DFT results

CdMg2S2Se (Imm2)
functional: DFT (PBEsol)
G<sub>Hill</sub>: 16.84 GPa
VRH Young's modulus: 45.85 GPa
Poisson's ratio (Hill): 0.361
polycrystalline longitudinal sound velocity: 4.731 km s⁻¹
S-wave velocity of the polycrystalline material: 2.207 km s⁻¹

RbNa<sub>2</sub>H<sub>3</sub> (Immm)
functional: MACE-MPA-0 (machine-learned potential)
minimum optical phonon frequency ω<sub>min</sub> at the Γ point (imaginary modes negative): 73.31 cm^-1

BiGaF<sub>6</sub> (R-3)
functional: DFT (PBEsol)
static dielectric constant: 9.6

LaAuSi2 (R-3m), on the lattice of LaRhSi2
functional: r2SCAN meta-GGA
density of electronic states g(E) within roughly 0.2 eV on either side of the Fermi level: 0.141 states/eV per atom
Drude plasma energy ħω_p averaged over directions: 2.212 eV
basal-plane Drude plasma energy ħω_p: 2.376 eV
intraband plasma frequency ω<sub>p</sub> (E ∥ c): 1.838 eV
orientation-averaged ρλ product: 62.57 10⁻¹⁶ Ω m²
(ρλ)_ab: 54.42 10⁻¹⁶ Ω m²